Simulation summary

compound  system  functional  remark  result
InGaZnO4 in the amorphous phase  O atom (bonded to 1 Ga and 3 Zn; to 1 Ga and 2 Zn without the defect; 3.09 Å from the defect) at interstitial H (charge -1; as H on metal; nearest metals Zn at 1.6 Å, Ga at 1.7 Å, Zn at 3.0 Å, Zn at 3.2 Å and Ga at 3.3 Å)  r2SCAN  such values missed their lab check; a learned potential made the glass; usually not the lowest form at this charge  ¹⁷O quadrupolar coupling constant C_Q 3.46 MHz; electric-field-gradient (EFG) asymmetry η 0.68
a-SiO2 with 4.1 surface OH sites per nm²  band of the symmetric Si-O stretch of O bonded to C and Si (mixed with the skeletal bend at Si bonded to C and three O; Si-C stretch of CH2 bonded to C and Si; one mode per cell) at the reacting site after the step O-H* + Si(nPr)(OMe)3 → O-Si(nPr)(OMe)2* + MeOH, 1.5 nm² supercell  PBEsol  not checked against measurements; one small patch, and a learned potential made the glass; the product may have lower forms; rough, from few k-points  per-cell infrared absorption intensity summed over x and y in the surface plane 130 km/mol